Calculations on AlAuSc (space group P6̄2c) with HISS yield an average DOS within approximately ±0.4 eV of the Fermi level of 0.321 states/eV per atom. Calculations on Ge substituting for Co in VCo3 (space group Pm-3m) (1 in 24) with r²SCAN yield an average DOS within approximately ±0.4 eV of the Fermi level of 0.764 states/eV per atom.